Simulation summary

crystal & space group & theory & remark & net magnetization [μB/atom] \\
\hline
orpiment (As2S3) & P21/c & r²SCAN+rVV10 & - & 0.00 \\
Mn6InSb & P-6m2 & r2SCAN & - & 0.99 \\
LaAgRuO4 & P21/c & r2SCAN & - & 0.00 \\
tetragonal La₃Nb₂Ge₂ & P4/nmm, No. 129 & r2SCAN & the magnetic order is undecided & 0.18 \\
monoclinic MgB₁₂H₉ & C2, No. 5 & r2SCAN & - & 0.00 \\
orthorhombic Cu₂MnGeO₄ & Pmn2₁, No. 31 & r²SCAN+U & - & 0.00 \\
TaCN3 & Cmc21 & r²SCAN+rVV10 & - & 0.00 \\
tetragonal hafnium sesquioxide & P4₂/nmc, No. 137 & r2SCAN & - & 0.00 \\